Simulation summary

## Ba3NF3(010) (space group P2_1/m), 10.0 Å thick layer
LDA results
calculated smallest direct gap: 1.112 eV